Simulation summary

Li3MgHf8Zr4N16 (space group #139), wavelength: 633, thickness: 10
functional: PBEsol, for the best-conducting or the mean polarisation
ħω_p of the lowest plasmon (most conductive polarisation or polarisation average): 1.80 eV